formula  symmetry  functional  surface energy [J m⁻²]
tetragonal Bi4Pb3Pt3(101) slab  P4/m  DFT-r2SCAN  0.50